Computed values

ordered In$_{0.5}$Ga$_{0.5}$As$_{0.5}$Sb$_{0.5}$ in No. 160 by r2SCAN+D3(BJ) => mean density of states in a window of roughly ±0.2 eV centred on E$_{F}$ 0.071 states/eV per atom
CdO$_{6}$Sr$_{5}$ in No. 12 by r²SCAN => average distance from the Cd site to its 6 nearest neighbors 2.501 Å
ordered La$_{2}$Si$_{1.5}$Ge$_{0.5}$O$_{7}$ in No. 6 by MACE-MPA-0 (machine-learned potential) => formation energy from the elements -3.2 eV/atom
ILaN$_{2}$Th in No. 11 by PBEsol => Hill-averaged shear modulus G$_{H}$ 17.69 GPa, Hill-averaged Young's modulus 47.51 GPa, isotropic Poisson ratio (VRH) 0.343, polycrystalline P-wave velocity 3.252 km s⁻¹, transverse wave speed c$_{T}$ in a polycrystalline solid 1.589 km s⁻¹
Ba$_{3}$InN$_{3}$ in No. 176 by PBEsol => C$_{33}$ 93.64 GPa, C$_{44}$ 25.07 GPa, isotropic Poisson ratio (VRH) 0.285, polycrystalline P-wave velocity 3.979 km s⁻¹, transverse wave speed c$_{T}$ in a polycrystalline solid 2.181 km s⁻¹, Debye temperature from elastic constants 253.7 K
FI$_{3}$ in No. 36 by rVV10 => m$_{e}$* 0.31 m₀
F in P63/m, at 2 GPa by rVV10 => softest optical mode frequency at q = 0 (negative if unstable) -83.02 1/cm
F$_{4}$LaLu$_{3}$Se$_{4}$ in No. 44 by PBEsol => formation energy from the elements -2.8 eV/atom
ordered Hf$_{0.5}$Zr$_{0.5}$Ag in No. 99 by MACE-MPA-0 (machine-learned potential) (remark: doubtful: it relaxed to a cell whose proportions differ from the given one's by over 8%) => volume 20 A^3/atom
S$_{2}$Se$_{4}$TiZr$_{2}$ in No. 12, (010) plane strained biaxially by +2.25%, remaining dimensions unchanged by rVV10 => softest optical mode frequency at q = 0 (negative if unstable) -103.3 1/cm
CaAgZnSi2 in I-4m2, -1.5% biaxial strain in the (001) plane by LDA => softest optical mode frequency at q = 0 (negative if unstable) 91.63 1/cm
CrMgO$_{6}$Pb$_{2}$ in No. 87 by LDA => mean density of states in a window of roughly ±0.2 eV centred on E$_{F}$ 0.109 states/eV per atom
F$_{6}$HgRh in No. 148 by HISS => theoretical band gap 3.4 eV
GeSiC2 in P-4m2, +1% biaxial strain in the (001) plane by GFN1-xTB (tight binding) => volume 12 A^3/atom
Cu5Si in P-62m, -2% uniaxial strain along [11-20] by PBEsol => mean density of states in a window of roughly ±0.2 eV centred on E$_{F}$ 0.304 states/eV per atom, strain energy per atom 2.074 meV/atom, uniaxial stress (tension positive) -2.362 GPa
barium orthostannate (Ba$_{2}$SnO$_{4}$) in No. 55 by rigid-ion Morse (force field) (remark: doubtful: it relaxed to a cell whose proportions differ from the given one's by over 8%) => Hill-averaged shear modulus G$_{H}$ 36.81 GPa, Hill-averaged Young's modulus 96.79 GPa, isotropic Poisson ratio (VRH) 0.315, polycrystalline P-wave velocity 4.607 km s⁻¹, transverse wave speed c$_{T}$ in a polycrystalline solid 2.396 km s⁻¹, Debye temperature from elastic constants 310.9 K